Computed values

- NiAs-type ScTe (P63/mmc), +1.5% uniaxial strain along [11-20]: r2SCAN+SOC calculated bandgap 0.00 eV